DFT results

According to SOGGA, MnGa (P213, no. 198) (at 10 GPa) has a total magnetic moment per atom of 0.84 μB/atom. At the r²SCAN level, Fe3CoSn8 (P422, no. 89) (remark: not the ground state) shows a total magnetic moment per atom of 0.64 μB/atom. At the HSE06 level, V3SnO8 (Immm) shows a total magnetic moment per atom of 0.25 μB/atom. According to HSE06, Ta2Fe3Ni (R-3m, no. 166) has a total magnetic moment per atom of 1.31 μB/atom.